DFT results

According to SevenNet-l3i5 (machine-learned potential), a neutral Ge-on-Si antisite (site 2 of 2) in GeSi3O8 (space group C2/m) (36-atom cell, from the pure elements) has an energy of formation of 3.1 eV.

According to PBE, neutral interstitial H in orthorhombic lanthanum orthotantalate (24-atom simulation cell, with respect to the elemental phases) (remark: doubtful: it includes the strain energy of another functional's geometry) has an energy of formation of 1.4 eV.

At the WC level, the neutral Sb vacancy (3-fold site) in a sheet of diantimony triselenide (Sb2Se3) (supercell of 30 atoms, under selenium-rich conditions) shows an energy of formation of 1.7 eV.

At the PBEsol level, the neutral Hg vacancy in KHg2 (space group Imma) (supercell of 24 atoms, under potassium-rich conditions) shows an energy of formation of 0.1 eV.